First-principles data

With HSE06, we obtain for monoclinic SnCdSiO$_5$ (space group C2/c, #15) a shortest Si–neighbor distance in the first coordination shell of 1.633 Å and a maximum first-shell Si–neighbour separation r$_{max}$ of 1.637 Å.